Crystal; Symmetry; System; Functional; Remark; Result
Ca2CdSbBi; Cmc21; neutral Sb-on-Cd antisite, 30-atom cell, from the pure elements; rev-vdW-DF2; -; formation enthalpy 1.4 eV
Np2Pd2In; P4/mbm; (100) surface, 7.5 Å film; DFT (PBEsol); not the ground state; "spin polarization P close to the Fermi level 78.84 %; maximum spin magnetic moment on a single atom 3.781 μ_B"
LaBrI2; P21/m; (001) surface, 22.5 Å film; r2SCAN meta-GGA; -; electron affinity 4.0 eV
ScB2C; Pmma; -; DFT-LDA; -; DOS within ~0.4 eV of EF 0.266 states/eV per atom
Cu2AlBS4; I-4; Sn substituting for Al, 1 in 4; DFT-LDA; doubtful: it includes the strain energy of another functional's geometry; energy of substitution 3.1 eV
NbMo7; P4/mmm; V substituting for Nb, 1 in 4; r2SCAN meta-GGA; -; energy of substitution 0.0 eV
Ti3As; I-4; Nb atom occupying a Ti lattice site (next to 2 As and 10 Ti), 1/24 substitution; HSE06 hybrid DFT; -; DOS within ~0.4 eV of EF 0.497 states/eV per atom
Hg3ZnSe2Te2(11-20) surface; R3m; 8.8 Å thick layer; AM05; -; electron affinity 4.1 eV
Ge3SSeTe(010) surface; Cm; 7.9 Å thick layer; DFT (PBEsol); -; surface energy γ 0.3 J m-2
Cs2MnCl4Br2; I4/mmm; -; HSE06 hybrid DFT; -; maximum spin magnetic moment on a single atom 3.327 μ_B
Fe2Co3Pd2; C2/m; -; EAM (force field); -; bulk modulus K 168 GPa
Pd2AgSn(110) surface; Fm-3m; 6.8 Å thick layer; HSE06 hybrid DFT; -; theoretical Eg 0.0 eV
VMo; Pmmn; Ta substituting for V (next to 8 Mo and 6 V), 12.5% Ta; r2SCAN+D3(BJ)-ATM+SOC; -; DOS within ~0.4 eV of EF 0.834 states/eV per atom
Ta10Ge5Si; F222; Zr atom occupying a Ta lattice site (4-fold site), 1/20 substitution; DFT (PBEsol); -; energy of substitution -0.3 eV
SnGeTe2; -; S atom occupying a Te lattice site (5-fold site) in a sheet, 1/18 substitution; HSEsol; -; "theoretical widest DOS gap near the Fermi level EF 1.332 eV; theoretical E_LUMO − E_HOMO 1.332 eV"
TaNi6Cu5; P2/m; (001) surface, 12.2 Å film; HSEsol; -; E_vac − EF 4.7 eV